Calculated properties

DFT (PBEsol) predicts that Pca2₁ ZrO2 with an uncompensated oxygen-vacancy concentration of 6.25% of the O sublattice (unstrained Zr32O60 supercell) (remark: not checked against measurements) has a direction-averaged clamped-strain static permittivity of 26.2, an average high-frequency dielectric constant ε∞ of 6.75, a low-frequency dielectric constant along [100], the long axis, at constant strain of 23.6, a clamped static relative permittivity along b of 28.1 and a static dielectric tensor component ε33 at fixed strain, with 3 along the polar axis c of 27.0.

r2SCAN meta-GGA predicts that carbon in an interstitial position (C_{i}) in rutile MgF2 (remark: the spin is unsure; a lower state may be missing) has a no. of unpaired electrons for defect charge +4 of 0.0, a no. of unpaired electrons for defect charge +2 of 0.0, a no. of unpaired electrons for defect charge 0 of 2, a no. of unpaired electrons for defect charge -1 of 1, an on-site magnetic moment of C in the 0 charge state, integrated over the PAW sphere of 0.85 μB and an on-site magnetic moment of C in the -1 charge state, integrated over the PAW sphere of 0.41 μB.

B2GP-PLYP-D3(BJ)//ωB97X-D3(BJ) predicts that gaseous YH(OEt)2 (name: diethoxohydridoyttrium) (remark: not checked against measurements) has an IP_vert of 8.66 eV, an adiabatic ionization energy of 8.07 eV, a VEA of 0.28 eV, an adiabatic electron affinity (EA_a) of 0.55 eV and a vertical detachment energy (VDE) of the anion of 0.71 eV.

transition-state theory on rev-vdW-DF2//r²SCAN+rVV10 predicts that the reaction AlMe3 → AlMe2* + Me* (AlMe3 = trimethylaluminium) on pristine Cu(111) (at a gas pressure of 10 Pa, in a 0.88 nm² simulation cell) (remark: this method missed its lab check on sticking probabilities; a lower path may exist) has a log10[k(250 °C)/s⁻¹] for the adsorbed precursor state reacting of 11.1.